SevenNet-l3i5 (machine-learned potential) run on Be₂HF₃ in C2, No. 5 finished: bulk modulus K = 28 GPa
DFT (PBEsol) run on RbGaO₂ in I-42d, No. 122 finished: bulk modulus K = 68 GPa
hybrid DFT (HSE06) run on NbRh₂Cu in P4/mmm, No. 123 finished: bulk modulus K = 241 GPa
PET-OMat-S+D3(BJ) (machine-learned potential) run on TaMnCoAl in F-43m, No. 216 finished: bulk modulus K = 222 GPa